First-principles data

Within transition-state theory on RPBE with r2SCAN+rVV10's prefactor, Al adatom at a close-packed Ir(100) step (remark: the same calculation in r2SCAN+rVV10 missed its lab check on barriers; the prefactor is assumed, and may be tenfold off) is found to have a rate constant k(25 °C) per path for descent of the step by the exchange mechanism of 1.4e-12 s⁻¹, a rate constant k(100 °C) per path for descent of the step by the exchange mechanism of 1.3e-07 s⁻¹, a rate constant k(250 °C) per path for descent of the step by the exchange mechanism of 0.062 s⁻¹ and a rate constant k(400 °C) per path for descent of the step by the exchange mechanism of 87 s⁻¹. a single adatom of Bi at a step of type A (square microfacet) on Au(111) was studied in transition-state theory on r2SCAN+rVV10 (remark: this method missed its lab check on barriers; the prefactor is assumed, and may be tenfold off; only a scale, as the barrier is under 3 kT), where its rate constant k(25 °C) per path for descent of the step by the exchange mechanism equals 1.2e+11 s⁻¹, its rate constant k(100 °C) per path for descent of the step by the exchange mechanism equals 2.1e+11 s⁻¹, its rate constant k(250 °C) per path for descent of the step by the exchange mechanism equals 3.8e+11 s⁻¹ and its rate constant k(400 °C) per path for descent of the step by the exchange mechanism equals 5.3e+11 s⁻¹.